At the r²SCAN+rVV10 level, polar orthorhombic (Pca21) Hf0.75Zr0.25O2 with Ge on 6.25% of the cation sites (stress-free, one quasi-random Hf23Zr7Ge2O64 cell) shows an average effective coordination number of O of 3.2 and a mean bond length at O sites of 2.107 angstrom.
According to hybrid DFT (HSE06), a substitutional Y impurity at the Hf site (YHf) in o-hafnia [Pca2_1] (charge +1, spin 1, about C1 symmetry) (remark: a lower, rearranged state exists; the defect's images may have set the spin's place; the electron may be partly the host's own) has a net spin magnetization summed over all Hf sites of -0.08 electrons, a net spin magnetization summed over all O sites of 2.07 electrons and a net spin magnetization summed over all Y sites of 0.00 electrons.
At the optB88-vdW on rev-vdW-DF2 geometries level, an ordered monolayer of the alcohol C12H26O (R-OH → RO* + H*, R = dodecyl, H* on a surface anion) on bare tetragonal SrTiO3(001), TiO2-ended (4.95 molecules per nm², 3 per cell) (remark: not checked against measurements; protons moved, so the layer isn't quite the equation's product) shows a grafting energy per molecule from the vapour onto the ungrafted surface (favourable when negative) of -2.74 eV.
According to HSE06 on r²SCAN geometries, an O atom (bonded to 3 In and 1 Zn; 3.42 Å from the defect) at an O vacancy (charge +2; the missing O was bonded to 1 In, 2 Ga and 1 Zn; nearest metals Zn at 2.2 Å, Ga at 2.3 Å, Ga at 2.4 Å, In at 2.5 Å and Zn at 3.4 Å) in amorphous In-Ga-Zn-O (In:Ga:Zn = 3:1:2) (remark: such values missed their lab check; a learned potential made the glass) has a ¹⁷O C_Q of -2.80 MHz.